Simulation summary

## InBN2 (P-4m2)
SCAN results
average volume per atom: 10.0 A^3/atom